Computed values

Q: What does RPBE//r2SCAN+rVV10 give for a neutral Sn atom on Si's site in clean Si(001)-2×1 covered by a two-atomic-layer Ge overlayer (2.36 nm² cell) (remark: r2SCAN+rVV10 missed its lab check; includes a rearrangement of the surface)?
A: The E_seg, 9th → 3rd layer, under a dimer row (negative if favorable) is -0.35 eV.